First-principles data

With optB86b-vdW on r2SCAN geometries, we obtain for Au_{Mo} in Mo2C (dimolybdenum carbide) in Pbcn, No. 60 (remark: not checked against measurements) a solution energy (against bulk Au and bulk Mo) of 2.89 eV. Calculations on O trapped at a vacancy of C in VC (vanadium carbide) in Fm-3m, No. 225 (O next to 6 V, including the vacancy's formation, O taken from H2O with release of H2, removed C referred to the pure element) with PBEsol on rescaled r2SCAN geometries (remark: not checked against measurements; run without spin, though r2SCAN would give the crystal moments) yield a solution energy (without zero-point energy) of -0.57 eV and a solution energy (with zero-point energy from r2SCAN) of -0.80 eV. Calculations on Os_{i} in V2AlC (vanadium aluminum carbide) in P6_3/mmc, No. 194 with RPBE on r2SCAN geometries (remark: not checked against measurements) yield a solution energy (against bulk Os) of 3.21 eV. With RPBE on r2SCAN geometries, we obtain for Sb on Si's site in Ti5Si3 in P63/mcm (remark: not checked against measurements) a solution energy (against bulk Sb and bulk Si) of 1.04 eV.